First-principles data

| formula | symmetry | theory | lowest zone-center optical phonon frequency (negative if imaginary) [cm⁻¹] |
|---|---|---|---|
| TiCo5 | Cmmm | DFT (PBEsol) | 156.4 |